MACE-MPA-0+D3(BJ) (machine-learned potential) gives Pb3SnO6 [#148] (under uniaxial strain of +2% in the [11-20] direction, other dimensions fixed) an E(ε) − E(0) of 3.462 meV atom⁻¹ and a uniaxial normal stress (compression negative) of 3.712 GPa.
HSE gives In2GaB6 [#166] a volume of 10.9 Å³ per atom.